Q: What does r²SCAN give for a (105)-oriented surface of tetragonal YCo2B2 in #139 (without spin polarization)?
A: The surface energy is 2.30 J/m².

Q: What does r2SCAN+rVV10 give for a (01-13)-oriented surface of trigonal Ba2CaTe3 in #164?
A: The surface energy is 0.52 J/m².

Q: What does r2SCAN+rVV10 give for a (0001)-oriented surface of hexagonal TiTe2 in #186?
A: The surface energy is 0.18 J/m².

Task: estimate the r²SCAN result for a (100)-oriented surface of cubic Ta2O5 in #225.
Answer: surface energy 0.91 J/m²

Q: What does r2SCAN+rVV10 give for the (101) surface of CF2 in Pnma?
A: The surface energy is 0.11 J/m².

Q: What does r²SCAN give for the (10-14) surface of Nb6Ni16Ge3As4 in R-3m (no spin)?
A: The surface energy is 1.85 J/m².

Q: What does r²SCAN give for a (11-20)-oriented surface of trigonal Li3Ru2IrAl6 in #164?
A: The surface energy is 1.49 J/m².

Task: estimate the r²SCAN result for a (101)-oriented surface of tetragonal LaCu2Si2 in #139.
Answer: surface energy 1.50 J/m²

Task: estimate the r²SCAN result for the (10-2) surface of Mn3(PO4)2 in P21/c.
Answer: surface energy 0.56 J/m²

Q: What does r²SCAN give for a (10-13)-oriented surface of hexagonal ZrTiN2 in #194?
A: The surface energy is 2.18 J/m².

Q: What does r²SCAN give for the (-111) surface of Bi2Mg16Cd7Te23 in P1?
A: The surface energy is 0.44 J/m².

Q: What does r2SCAN+rVV10 give for a (110)-oriented surface of tetragonal ZnBeS2 in #122?
A: The surface energy is 0.76 J/m².